Calculated properties

[GGA-PBEsol] wurtzite GaN co-doped with Ca (16.7% of cation sites) and Zr (16.7% of cation sites), stress-free, one quasi-random Ga32Ca8Zr8N48 cell, lowest unconstrained path found for polarization reversal in 48 formula units (remark: not checked against measurements): ferroelectric switching barrier = 62.9 meV per formula unit
[r2SCAN+rVV10] polar o-phase (Pca21) HfO2 containing uncompensated O vacancies at a site concentration of 3.12%, (001) film at 0% biaxial strain, Hf32O62 cell, uniform polarization reversal with the polar and spacer layers swapping roles (remark: not checked against measurements): ferroelectric switching barrier = 84.0 meV per formula unit, energy difference between the reversed and initial states at fixed dopant positions = 14.7 meV per formula unit, switched charge density along c divided by two (P_s) = 54.6 μC/cm²
[r2SCAN+rVV10] Al-doped polar orthorhombic ZrO2 (Pca2₁) with Al on 6.25% of cation sites and charge-compensating vacancies on 1.56% of O sites, (001) film at -2% biaxial strain, one quasi-random Zr30Al2O63 cell, uniform polarization reversal through the tetragonal structure (remark: not checked against measurements): ferroelectric switching barrier = 51.2 meV per formula unit, energy difference between the reversed and initial states at fixed dopant positions = 43.6 meV per formula unit, switched charge density along c divided by two (P_s) = 50.0 μC/cm²
[DFT-LDA] Si-doped polar orthorhombic (Pca2_1) Hf0.5Zr0.5O2 with Si on 6.25% of the cation sites and uncompensated vacancies on 3.12% of the O sites, stress-free, one quasi-random Hf15Zr15Si2O62 cell, uniform polarization reversal with oxygen crossing the cation planes, through Pbcm (remark: not checked against measurements; the polar phase is strongly distorted): ferroelectric switching barrier = 181.3 meV per formula unit, energy difference between the reversed and initial states at fixed dopant positions = 31.8 meV per formula unit, switched charge density along c divided by two (P_s) = 77.0 μC/cm²
[r2SCAN meta-GGA] wurtzite Al0.67Sc0.33N with Ca on 2.08% of the cation sites and O on 2.08% of the anion sites, stress-free, one quasi-random Al31Sc16CaN47O cell, lowest unconstrained path found for polarization reversal in 48 formula units (remark: not checked against measurements): ferroelectric switching barrier = 62.2 meV per formula unit
[r2SCAN+rVV10] polar orthorhombic (Pca21) HfO2 with Ca on 3.12% of the cation sites and compensating vacancies on 1.56% of the O sites, (111) film at +3% biaxial strain, one quasi-random Hf31CaO63 cell, uniform polarization reversal through the tetragonal structure (remark: not checked against measurements; the tetragonal structure is no minimum here, so the path may pass by others): ferroelectric switching barrier = 32.9 meV per formula unit, energy difference between the reversed and initial states at fixed dopant positions = 6.6 meV per formula unit, switched charge density along c divided by two (P_s) = 39.4 μC/cm², spontaneous polarization P_s perpendicular to the film plane = 22.1 μC/cm²
[DFT-LDA] wurtzite Al0.67Sc0.33N alloyed with Ga at 8.33% of the cation sites, (0001) film at +3% biaxial strain, one quasi-random Al28Sc16Ga4N48 cell, lowest unconstrained path found for polarization reversal in 48 formula units (remark: not checked against measurements): ferroelectric switching barrier = 37.3 meV per formula unit
[r2SCAN meta-GGA] Gd,Ga-codoped polar orthorhombic (Pca2_1) Hf0.5Zr0.5O2 with Gd on 3.12% and Ga on 3.12% of the cation sites and compensating vacancies on 1.56% of the O sites, stress-free, one quasi-random Hf15Zr15GdGaO63 cell, uniform polarization reversal with the polar and spacer layers swapping roles (remark: not checked against measurements): ferroelectric switching barrier = 40.5 meV per formula unit, energy difference between the reversed and initial states at fixed dopant positions = 11.6 meV per formula unit, switched charge density along c divided by two (P_s) = 46.2 μC/cm²
[r2SCAN meta-GGA] polar orthorhombic (Pca21) ZrO2 with Al on 6.25% of the cation sites and Ta on 6.25% of the cation sites, stress-free, one quasi-random Zr28Al2Ta2O64 cell, lowest unconstrained path found for polarization reversal in 32 formula units (remark: not checked against measurements; the saddle is unconfirmed): ferroelectric switching barrier = 6.8 meV per formula unit
[DFT-LDA] Ba-doped polar orthorhombic HfO2 (Pca2₁) with Ba on 3.12% of cation sites and charge-compensating vacancies on 1.56% of O sites, (111) film at -3% biaxial strain, one quasi-random Hf31BaO63 cell, uniform polarization reversal through the tetragonal structure (remark: not checked against measurements; the tetragonal structure is no minimum here, so the path may pass by others): ferroelectric switching barrier = 89.1 meV per formula unit, energy difference between the reversed and initial states at fixed dopant positions = 78.6 meV per formula unit, switched charge density along c divided by two (P_s) = 58.8 μC/cm²
[GGA-PBEsol] polar orthorhombic (Pca21) HfO2, (111) film at +1% biaxial strain, uniform polarization reversal with oxygen crossing the cation planes, through Pbcm (remark: not checked against measurements): ferroelectric switching barrier = 179.5 meV per formula unit, switched charge density along c divided by two (P_s) = 69.0 μC/cm²
[GGA-PBEsol] wurtzite AlN co-doped with Ca (8.33% of cation sites) and Ti (8.33% of cation sites), stress-free, one quasi-random Al40Ca4Ti4N48 cell, lowest unconstrained path found for polarization reversal in 48 formula units (remark: not checked against measurements): ferroelectric switching barrier = 79.2 meV per formula unit
[DFT-LDA] wurtzite GaN with Zn on 4.17% of the cation sites and Ti on 4.17% of the cation sites, stress-free, one quasi-random Ga44Zn2Ti2N48 cell, lowest unconstrained path found for polarization reversal in 48 formula units (remark: not checked against measurements): ferroelectric switching barrier = 118.0 meV per formula unit
[GGA-PBEsol] wurtzite Al0.83Sc0.17N with Ga on 8.33% of the cation sites, stress-free, one quasi-random Al36Sc8Ga4N48 cell, lowest unconstrained path found for polarization reversal in 48 formula units (remark: not checked against measurements): ferroelectric switching barrier = 75.4 meV per formula unit
[HSE06 on r2SCAN+rVV10 geometries] Ca-doped polar orthorhombic Hf0.5Zr0.5O2 (Pca2₁) with Ca on 6.25% of cation sites and charge-compensating vacancies on 3.12% of O sites, stress-free, one quasi-random Hf15Zr15Ca2O62 cell, uniform polarization reversal with oxygen crossing the cation planes, through Pbcm (remark: not checked against measurements): ferroelectric switching barrier = 166.7 meV per formula unit
[HSE06 on r2SCAN+rVV10 geometries] wurtzite Al0.75Sc0.25N alloyed with Y at 8.33% of the cation sites, (0001) film at -3% biaxial strain, one quasi-random Al32Sc12Y4N48 cell, lowest unconstrained path found for polarization reversal in 48 formula units (remark: not checked against measurements): ferroelectric switching barrier = 65.4 meV per formula unit
[HSE06 on r2SCAN+rVV10 geometries] wurtzite Al0.67Sc0.33N alloyed with Ga at 8.33% of the cation sites, stress-free, one quasi-random Al28Sc16Ga4N48 cell, lowest unconstrained path found for polarization reversal in 48 formula units (remark: not checked against measurements): ferroelectric switching barrier = 62.3 meV per formula unit
[r2SCAN meta-GGA] Gd,Sc-codoped polar orthorhombic (Pca2_1) HfO2 with Gd on 3.12% and Sc on 3.12% of the cation sites and compensating vacancies on 1.56% of the O sites, stress-free, one quasi-random Hf30GdScO63 cell, uniform polarization reversal with oxygen crossing the cation planes, through Pbcm (remark: not checked against measurements): ferroelectric switching barrier = 176.2 meV per formula unit, energy difference between the reversed and initial states at fixed dopant positions = 3.6 meV per formula unit, switched charge density along c divided by two (P_s) = 68.3 μC/cm²
[GGA-PBEsol] polar orthorhombic (Pca21) ZrO2 with Y on 6.25% of the cation sites and compensating vacancies on 1.56% of the O sites, (111) film at -2% biaxial strain, one quasi-random Zr30Y2O63 cell, uniform polarization reversal through the tetragonal structure (remark: not checked against measurements): ferroelectric switching barrier = 26.5 meV per formula unit, energy difference between the reversed and initial states at fixed dopant positions = 14.4 meV per formula unit, switched charge density along c divided by two (P_s) = 50.9 μC/cm²
[HSE06 on r2SCAN+rVV10 geometries] polar orthorhombic HfO2 doped with 6.25% Ce (cation-site basis), dopant-ordered by filling adjacent cation planes perpendicular to the Pca2_1 c axis in turn, stress-free, Hf30Ce2O64 cell, uniform polarization reversal through the tetragonal structure (remark: not checked against measurements): ferroelectric switching barrier = 64.4 meV per formula unit
[GGA-PBEsol] polar orthorhombic (Pca21) ZrO2 with Ba on 3.12% of the cation sites and compensating vacancies on 1.56% of the O sites, (111) film at +3% biaxial strain, one quasi-random Zr31BaO63 cell, uniform polarization reversal with the polar and spacer layers swapping roles (remark: not checked against measurements): ferroelectric switching barrier = 22.4 meV per formula unit, energy difference between the reversed and initial states at fixed dopant positions = 11.7 meV per formula unit, switched charge density along c divided by two (P_s) = 40.4 μC/cm²
[HSE06 on r2SCAN+rVV10 geometries] polar orthorhombic (Pca21) Hf0.5Zr0.5O2 with Cd on 3.12% of the cation sites and compensating vacancies on 1.56% of the O sites, stress-free, one quasi-random Zr16Hf15CdO63 cell, uniform polarization reversal with the polar and spacer layers swapping roles (remark: not checked against measurements; the band's highest image may be no saddle; may be too low, as this method's own top may lie elsewhere; another path to the same state is lower): ferroelectric switching barrier = 51.1 meV per formula unit
[r2SCAN+rVV10] wurtzite Al0.75Sc0.25N alloyed with In at 12.5% of the cation sites, stress-free, one quasi-random Al30Sc12In6N48 cell, lowest unconstrained path found for polarization reversal in 48 formula units (remark: not checked against measurements): ferroelectric switching barrier = 80.5 meV per formula unit
[GGA-PBEsol] Lu/Nb co-substituted Pca2₁ ZrO2 (Lu on 6.25% of cation sites, Nb on 6.25% of cation sites), stress-free, one quasi-random Zr28Lu2Nb2O64 cell, lowest unconstrained path found for polarization reversal in 32 formula units (remark: not checked against measurements; its saddle is one of uniform reversal): ferroelectric switching barrier = 33.4 meV per formula unit